First-principles data

| formula | symmetry | functional | ρ × λ (worst axis) [×10⁻¹⁶ Ω m²] |
|---|---|---|---|
| Mg4Ag5 | P63/mcm | DFT (r2SCAN) | 14.0 |
| ThMgZn | P-62m | DFT (r2SCAN) | 47.1 |